Calculated properties

Q: What does Boltzmann equation in PET-MAD, on a structure that the potential relaxed and DFT didn't give for Rb₄AgGaS₄ (No. 23) (temperature: 200)?
A: The wave-like tunneling fraction of κ_L at 200 K from the Boltzmann transport equation with a machine learning potential is 15 %, the Γ_4ph/Γ_total of heat-carrying modes (200 K, BTE, ML potential) is 9 % and the MLIP-BTE mean free path Λ_50 at 50% thermal conductivity accumulation at 200 K is 19.2 nm.